MnFeCl4, two-dimensional crystal; GGA-PBE; E_vac − EF 5.5 eV
TaSe2 (tantalum diselenide), two-dimensional crystal; r²SCAN; E_vac − EF 4.7 eV